Simulation summary

[PBEsol+D3] In2Sb2TeSe5 (Pm) (remark: doubtful: it includes the strain energy of another functional's geometry): mixing energy relative to InSbTe3 and InSbSe3 in the R3m structure = 18.75 meV atom⁻¹
[PBEsol+D3] In2Sb2Te3Se3 (Pm) (remark: doubtful: it includes the strain energy of another functional's geometry): mixing energy relative to InSbTe3 and InSbSe3 in the R3m structure = 21.80 meV atom⁻¹